Calculated properties

We ran DFT (PBEsol) on a neutral N vacancy (4-fold site) in BaTiN2 in P4/nmm (32-atom cell) (remark: doubtful) and found that its total spin magnetic moment of the cell is 0.093 μ_B and its largest local magnetic moment (spin contribution) is 0.008 μ_B.
We ran TASK on a Cd_Bi center in Bi2 Cl9 Cs3 in P321 (1/4 substitution) (remark: doubtful) and found that its total spin magnetic moment of the cell is 0.334 μ_B and its largest local magnetic moment (spin contribution) is 0.042 μ_B.
We ran DFT-LDA on a Pb_B center in B1 C4 Cu1 N4 in P-43m (1/4 substitution) (remark: doubtful) and found that its total spin magnetic moment of the cell is 0.426 μ_B and its largest local magnetic moment (spin contribution) is 0.090 μ_B.
When a Mn_Ag center in Ag1 Al1 Se4 Si1 in I-4 (1/5 substitution) is calculated with r2SCAN meta-GGA, the total spin magnetic moment of the cell is 4 μ_B and the largest local magnetic moment (spin contribution) is 3.987 μ_B.